Computed values

N on O's site near the interface of amorphous HfO2 on amorphous In3GaZn2O8, 0.5 Å into the amorphous In3GaZn2O8 from interface 1, at a site bonded to 1 Ga + 1 Hf + 1 Zn by r²SCAN (remark: one site in one model; a metastable level in HSE06; the glass itself may hold the carrier; the same calculation in HSE06 missed its lab check) -> transition level above valence band of amorphous In3GaZn2O8 (+1/0) 0.14 eV